Computed values

When an I atom (bonded to Si; accepting an H bond from O) of intact adsorbed SiH2I2 on hydroxylated (0001) slab of wurtzite ZnO (bridging OH: 5.6 nm⁻²) (adsorbate coverage of 0.92 per nm²) is calculated with HSE06 ΔSCF on r2SCAN+rVV10 geometries (remark: not checked against measurements; the slab has an unscreened polarization field; at best metastable, as a reacted form is lower; a bond of the surface opens), the ΔBE(I 3d5/2) vs. I bonded to Si in SiH₂I₂(g) is -4.87 eV.
We ran r²SCAN on Hᵢ–Bi_Ge in Ge (germanium) (lowest-energy structure taken separately for each charge) and found that its V_rel (q = 0) is 19.8 Å^3, its dE_f/dε for biaxial strain in the (001) plane, tension positive, q = 0 is -115 meV/%, its rate of change of the formation energy with uniaxial-stress tensile strain along [110], q = 0, lowest value over orientations is -66 meV/% and its strain derivative of the defect formation energy for uniaxial stress along [110] (tensile strain positive), charge state 0, maximum over defect orientations is -47 meV/%.
We ran r2SCAN ΔSCF on r2SCAN+rVV10 geometries on a C atom (in C12H14O3Y; bonded to H, O and 2 C) of the adsorbed product of the step O-Y(MeCp)2* + O3 → O-Y(MeCp)(MeCpO3)* (earlier: Y(MeCp)3 binds at O-H and loses MeCp as MeCpH) on α-cristobalite SiO2(101) with 4.9 single silanols per nm² (coverage 0.61 per nm²) (remark: not checked against measurements; the product may have lower forms) and found that its core-level C 1s binding-energy shift (relative to C bonded to H, 2 C and Y in gaseous Y(MeCp)3, C-C 1.41 Å, C-Y 2.72 Å) is 2.35 eV, its initial-state part of the C 1s shift (relative to C bonded to H, 2 C and Y in gaseous Y(MeCp)3, C-C 1.41 Å, C-Y 2.72 Å) is 2.52 eV and its final-state (screening) part of the C 1s shift (relative to C bonded to H, 2 C and Y in gaseous Y(MeCp)3, C-C 1.41 Å, C-Y 2.72 Å) is -0.17 eV.
We ran HSE06 on r2SCAN geometries on an O atom (bonded to 4 In; 2.94 Å from the defect) at interstitial H (charge -1; as a hydroxyl; nearest metals In at 2.6 Å, In at 2.7 Å, In at 2.9 Å, In at 3.2 Å and In at 3.2 Å) in amorphous In₂O₃ (a-In₂O₃) (remark: such values missed their lab check; a learned potential made the glass; metals trap two of the electrons, and in HSE06 such forms are almost never as stable as charge +1; includes a lasting rearrangement of the glass) and found that its oxygen-17 quadrupolar coupling C_Q is 2.82 MHz.
When a surface O atom (bonded to Hf, and to Ta of the adsorbate; 0.1 Å below the adsorbate-free surface's top heavy atom) beside the adsorbed product of the step O-H* + TaCl5 → O-TaCl4* + HCl on amorphous HfO₂ with a surface OH density of 6.7 nm⁻² (adsorbate coverage of 0.84 per nm²) is calculated with HSE06 ΔSCF on r2SCAN+rVV10 geometries (remark: its lab check passed, but had no case like this; one small patch, and a learned potential made the glass; the product may have lower forms), the BE(O 1s) relative to E_vac of the surface prior to adsorption (single-line experimental calibration) is 535.15 eV and the O 1s binding energy shift relative to the substrate peak is 0.81 eV.
We ran RPBE on V_Ti–Ni_Ti in TiN (titanium nitride) (minimum-energy geometry along the jump path) (remark: not checked against measurements) and found that its relaxation volume is -2.1 Å^3.
When polar orthorhombic (Pca21) HfO2 with Ca on 6.25% of the cation sites and compensating vacancies on 3.12% of the O sites ((001) film at 0% biaxial strain, one quasi-random Hf30Ca2O62 cell, uniform polarization reversal with the polar and spacer layers swapping roles) is calculated with r2SCAN+rVV10 (remark: this method missed its lab check; real films switch at far lower fields), the Ec,int from the path's maximum slope, forward direction is 11.0 MV/cm and the intrinsic coercive field for backward switching, from the steepest slope of the energy path is 6.1 MV/cm.
We ran harmonic transition-state theory on RPBE//rev-vdW-DF2 on the reaction Ni(dmap)2* → Ni(CH3N(CH3)CH2C(CH3)O)(dmap)* + H* on Ni/Si-terminated NiSi(111) precovered with 1.3 dmap per nm² (1.54 nm² cell, dmap: 1-dimethylamino-2-propoxide) (remark: the barrier may be far too high, as the path may not begin at the reactant's lowest pose; may be too fast, as any rise to the separated fragments isn't counted) and found that its log10 k_fwd (s⁻¹) at 200 °C is -5.9, its log10 k_fwd (s⁻¹) at 300 °C is -2.2, its log10 k_fwd (s⁻¹) at 400 °C is 0.4 and its log10(reaction probability per collision from the gas) at 300 °C, site blocking by the layer ignored is -2.2.
We ran rev-vdW-DF2 on HCOO* on Cl-precovered Mo(321), 7.2 Cl nm⁻² (cell cross-section 1.11 nm^2) and found that its net charge of the adsorbed species by Bader analysis is -0.65 e, its Δφ on adsorption is -0.34 eV and its highest-frequency harmonic mode of the adsorbate is 2976 cm-1.
We ran HSE on V_Ga–Be_Ga in GaN (gallium nitride) (charge -2, spin 1, about C1 symmetry, nucleus: N with 3 Ga at 1.92 to 1.93 Å, 3.63 Å from the atom with the most spin) and found that its p-orbital spin population in the atom's PAW sphere is 0.538 electrons.
When an In atom (bonded to 6 O; 3.89 Å from the defect) at an O vacancy holding one H (charge +1; as H on metal; the missing O was bonded to 2 In and 2 Zn; nearest metals Zn at 1.9 Å, Zn at 2.0 Å, In at 2.2 Å, In at 2.4 Å and Ga at 3.3 Å) in amorphous In-Ga-Zn oxide (In:Ga:Zn = 5:1:3) is calculated with r²SCAN (remark: not checked against measurements; a learned potential made the glass; without the cell's charged background, about 0.2 eV higher per unit of positive charge; with the core hole its sign may differ), the In 1s binding energy shift without final-state effects, relative to the In average in the defect-free film is -0.44 eV and the change in the atom's initial-state In 1s binding energy on introducing the defect is -0.01 eV.
We ran r2SCAN-D4/SMD//B3LYP-D4 on H₃O⁺-mediated Si–O bond hydrolysis in Si(OH)₃–OSi(OH)₂F (SiO₂ cluster model) in aqueous solution (explicit solvation by 3 further H2O, 1 mol dm⁻³ etchant, associative mechanism as an alternative to the lowest route found) (remark: this method missed its lab check; probably too high, as the hydronium must stay beside the bond) and found that its Δ‡G at 25 °C (greatest increase from the reactants or any preceding local minimum) is 93.5 kJ mol⁻¹.
When PbTiO₃ with the perovskite structure (Pm phase, (110) thin film with -2% in-plane biaxial strain, axes apc ≤ bpc) is calculated with GGA-PBEsol (remark: not checked against measurements), the average polar shift of Ti in the a direction is 0.060 Å, the avg. Ti polar shift ∥ b is 0.260 Å and the average polar displacement of Ti along c is 0.000 Å.
When the gas-phase ligand exchange TaH3Cp2 + SiH3N(CH3)2 → TaH2(N(CH3)2)Cp2 + SiH4 is calculated with transition-state theory with Eckart tunneling on ωB97M-V//ωB97X-D3(BJ) (remark: not checked against measurements), the log₁₀ reaction probability per collision (100 °C, high-pressure limit) is -26.1, the log₁₀ reaction probability per collision (200 °C, high-pressure limit) is -22.2, the log₁₀ reaction probability per collision (300 °C, high-pressure limit) is -19.5 and the log₁₀ reaction probability per collision (400 °C, high-pressure limit) is -17.7.
When an O atom (neighbours In at 2.08 Å (which has 5 O), In at 2.12 Å (5 O), In at 2.12 Å (5 O); 2.68 Å from the defect) at an O vacancy (charge +2; the missing O was bonded to 3 In; nearest metals In at 2.4 Å, In at 2.6 Å, In at 2.8 Å, In at 2.8 Å and Ga at 2.9 Å) in amorphous InGaO_x (In/Ga = 3/1) (convolved with a 1 eV broadening function, energies calibrated on the observed peak of ZnO) is calculated with LAK with a full core hole on r2SCAN geometries (remark: such values missed their lab check; a learned potential made the glass), the O K-edge absorption onset at a cross section of 0.25 Mb is 531.05 eV, the intensity-weighted mean energy of the O K-edge absorption (528–548 eV) is 537.96 eV, the X-ray absorption peak energy Ep (O K edge, 1st of 4 peaks) is 533.5 eV, the energy of the 2nd of 4 peaks in the O K-edge XANES is 537.3 eV, the O K-edge XANES peak position (peak 3 of 4) is 539.6 eV and the X-ray absorption peak energy Ep (O K edge, 4th of 4 peaks) is 544.1 eV.
When the aqueous conversion of [Ce(NCS)(H2O)7]²⁺ (dodecahedral, doublet, ligand bound by 1 N) to [Ce(NCS)(H2O)6]²⁺ (capped trigonal prismatic, doublet, ligand bound by 1 N) (balanced by liquid water; ligand, in any protonation state: thiocyanate) is calculated with r2SCAN-D4/SMD//B3LYP-D4 with no outer waters (remark: not checked against measurements; Ce's f orbital was held fixed, which can move it by several kJ/mol), the standard Gibbs energy change at 25 °C is 12.4 kJ mol⁻¹.
When a stepped Pd(100) surface with a single Ru adatom at a close-packed step is calculated with transition-state theory on r2SCAN+rVV10 with PBEsol's prefactor (remark: this method missed its lab check on barriers; the adatom is metastable, as it's lower once it enters or rearranges the surface; the slab's magnetism may be an artefact), the jump rate per path over the step edge to the lower terrace at 25 °C is 2.6e-13 s⁻¹, the jump rate per path over the step edge to the lower terrace at 100 °C is 2.9e-08 s⁻¹, the jump rate per path over the step edge to the lower terrace at 250 °C is 0.016 s⁻¹ and the jump rate per path over the step edge to the lower terrace at 400 °C is 25 s⁻¹.
When a Zn atom (bonded to 5 O at 1.88 to 2.50 Å) in amorphous phase of In-Ga-Zn-O with 2:3:1 cation stoichiometry (quenched, defect-free, sample ID 4) is calculated with r²SCAN (remark: such values missed their lab check; a learned potential made the glass), the zinc-67 quadrupolar coupling C_Q is -23.2 MHz and the η (EFG) is 0.37.
We ran r²SCAN on an In atom (bonded to 5 O; to 6 O without the defect; 2.30 Å from the defect) at an O vacancy (charge +2; the missing O was bonded to 4 In; nearest metals In at 2.3 Å, In at 2.4 Å, In at 2.4 Å, Zn at 2.8 Å and In at 3.3 Å) in amorphous phase of In-Ga-Zn-O with 1:1:2 cation stoichiometry (remark: not checked against measurements; a learned potential made the glass; includes a lasting rearrangement of the glass; without the cell's charged background, about 0.2 eV higher per unit of positive charge; with the core hole its sign may differ) and found that its In 1s binding energy shift without final-state effects, relative to the In average in the defect-free film is 0.25 eV and its change in the atom's initial-state In 1s binding energy on introducing the defect is 0.13 eV.
When Sb-doped CdTe (F-43m, 4.5×10²⁰ cm⁻³, 3.12% of Te sites substituted) (neutral dopants in a periodic supercell, lattice constants fixed at the undoped r2SCAN+rVV10 values, without SOC) is calculated with r²SCAN (remark: not checked against measurements), the doping-induced shift of the lowest sublevel of the split valence band edge is -0.349 eV, the spectral weight carried by the lowest component of the split valence band maximum is 16 %, the Ev(doped) − Ev(undoped) for the second-lowest sublevel of the split edge is 0.143 eV and the VBM spectral weight (second split component from the bottom) is 83 %.
When RhH(PF₃)₃ + NH₃ → RhH₂(NH₂)(PF₃)₃ (gas phase, oxidative addition) is calculated with r2SCAN-D4//ωB97X-D3(BJ) (remark: the same calculation in ωB97M-V missed its lab check on activation energies; the saddle lies below the product), the activation enthalpy at 298 K relative to the separated reactants on the singlet surface is 101.2 kJ mol⁻¹.
When vacancy-assisted La migration in ZrB₂ (zirconium diboride) [P6/mmm, hexagonal] (on the Zr sublattice, in a pair with one Zr vacancy) is calculated with PBEsol on r2SCAN geometries (remark: not checked against measurements; activation energies built on it missed their lab check), the Em in the (001) plane is 5.96 eV, the upper bound on the 3D migration barrier is 9.12 eV and the highest transition-state energy among the impurity hops, referenced to the ground-state impurity–vacancy complex is 3.24 eV.
We ran HSE06-D3(BJ)//r2SCAN+rVV10 with a CCSD(T) cluster correction on the reaction CH3* → CH2* + H* (decomposition of an adsorbed fragment; the group's H moves to a surface C atom that is bonded to its site) at two bonded surface atoms (C-CH3 and bare C) on diamond(110) otherwise covered with H (slab area 1.07 nm² per cell) (remark: r2SCAN+rVV10 missed its lab check on barriers) and found that its activation energy Ea is 1.75 eV and its activation barrier for the reverse reaction is 1.85 eV.
When gaseous BMe2(CH2tBu) (name: dimethyl(neopentyl)borane) is calculated with binary-encounter-Bethe (BEB) theory on G0W0 levels//ωB97X-D3(BJ) (remark: this method missed its lab check), the peak electron-impact TICS is 23.4 Å².
When Pb on Si's site at the perfect 60° dislocation in Si [Fd-3m] (Burgers vector 1/2⟨110⟩, line along ⟨110⟩, glide plane (111), core structure: glide set, with a 5/7 ring and its core atoms paired along the line, one defect per 15.4 Å of line) is calculated with HSE06 on r2SCAN geometries (remark: the same calculation in r2SCAN missed its lab check), the segregation energy to the dislocation with EF at VBM + 0.23 eV, sign chosen so that positive means attraction is 1.00 eV and the segregation energy to the dislocation with EF at VBM + 0.73 eV, sign chosen so that positive means attraction is 1.00 eV.
When AlN (wurtzite), B content 4.17% and Y content 4.17% of cation sites (zero stress, one Al₄₄B₂Y₂N₄₈ SQS supercell, coherent switching path through the planar layered-hexagonal structure) is calculated with r2SCAN+rVV10 (remark: not checked against measurements), the polarization reversal barrier is 262.0 meV per formula unit and the relative energy of the reversed state (initial state = 0, dopants not redistributed) is -7.0 meV per formula unit.
When one Cs atom on free-standing graphene bearing a double vacancy with 4 rim substitutions alternating between N and O is calculated with rev-vdW-DF2 on r2SCAN+rVV10 geometries (remark: not checked against measurements), the through-sheet diffusion barrier from where the atom lands is 6.10 eV.
We ran optB88-vdW//rev-vdW-DF2 on the reaction Ru(C6H6)(chd)* → Ru(cyclo[CCHCHCHCHCH])(chd)* + H* on Ru(0001) precovered with 7.5 CO per nm² (1.59 nm² cell, chd: 1,3-cyclohexadiene) (remark: the same calculation in rev-vdW-DF2 missed its lab check on clean surfaces' barriers) and found that its transition-state energy relative to the adsorbed reactant is 0.97 eV.
We ran RPBE on fcc Ir Σ3(112)[11̄0] symmetrical tilt grain boundary with Ti solute (areal solute density 1/0.72 nm⁻²) (remark: only its sign in r2SCAN was checked against measurements) and found that its ΔW_sep per solute atom (Rice-Wang), solute at the most stable site of either fracture surface, negative for embrittlement is -0.35 eV.
We ran GGA-PBEsol on atomic site-swapping disorder in Zr₄Al₃ [P6/mmm, hexagonal] (LRO parameter 0.01, ordered = 1, random = 0) (remark: the lattice partly rebuilt itself on relaxing; a cell changed shape, which a film might not allow) and found that its r.m.s. atomic displacement √⟨u²⟩ relative to the lattice sites is 1.03 Å and its maximum principal strain across cells, referenced to the volume-matched perfect crystal, with an uncertainty of up to 2 percentage points is 6.9 %.
We ran PBEsol on HSE06 geometries on Tc on Si's site in beta-Si3N4 [P63/m] (charge +1, spin 1, about Cs symmetry, nucleus: Si with 4 N at 1.71 to 1.75 Å, 3.13 Å from the atom with the most spin) and found that its N↑ − N↓ in the atom's Voronoi cell is 0.009 electrons.
When Ca on Al's site next to a vacancy of N in wurtzite AlN [P63mc] (charge +1, spin 1/2, about Cs symmetry, nucleus: Al with 4 N at 1.87 to 1.93 Å, 2.97 Å from the atom with the most spin, mean of 2 alike) is calculated with r2SCAN on HSE06 geometries, the N↑ − N↓ in the atom's Voronoi cell is 0.003 electrons.